1. ZrSrTeO6 in #149: N12 lowest optical phonon at the zone centre (negative if imaginary) 94.83 cm⁻¹, mean electronic relative permittivity 3.527, long-wavelength refractive index (mean over directions) 1.878, birefringence (extraordinary less ordinary index) -0.264
2. Ba3Ag2Sb4 (barium silver antimonide) in #12: PET-MAD-S 1.6 (machine-learned potential) lowest optical phonon at the zone centre (negative if imaginary) 41.80 cm⁻¹
3. Rb2K2HgP2 (rubidium potassium mercury phosphide) in #166: BEEF-vdW lowest optical phonon at the zone centre (negative if imaginary) 43.34 cm⁻¹
4. MgVN2 (magnesium vanadium nitride) in #194: PET-OMat-S (machine-learned potential) lowest optical phonon at the zone centre (negative if imaginary) 139.9 cm⁻¹